Calculated properties

1. Y5Rh2Au (I4/mcm, No. 140): r²SCAN magnetic moment 0.0 μB per atom